{"compound": "NiSnF6·6H2O", "space_group": "#148", "method": "r2SCAN+U+rVV10 shifted to the HSE06 gap", "lowest photon energy with direct absorption coefficient α_dir ≥ 1 μm⁻¹ [eV]": 6.10, "theoretical E_onset − Eg [eV]": 0.75, "lowest photon energy with direct absorption coefficient α_dir ≥ 10 μm⁻¹ [eV]": 7.50, "589 nm absorption coefficient due to k-conserving transitions [per μm]": 0.00, "photovoltaic efficiency limit of a 0.5 μm film from direct optical transitions [%]": 0.0}
{"compound": "Y2Pd12Si7", "space_group": "#147", "method": "r2SCAN meta-GGA", "shortest Pd–Si distance [Å]": 2.42, "shortest Y–Si distance [Å]": 3.06}
{"compound": "Cs2LiY(BH4)6", "space_group": "#202", "method": "HSE06 hybrid DFT", "theoretical Eg (direct) [eV]": 6.29, "theoretical energy gap including spin-orbit interaction [eV]": 6.27}
{"compound": "Cu2MgO3", "space_group": "#59", "method": "r2SCAN shifted to the HSE06 gap", "refractive index n along [100] at λ = 589 nm": 3.11, "real part of the refractive index for E ∥ b at 589 nm": 2.29, "refractive index nc at 589 nm": 2.08}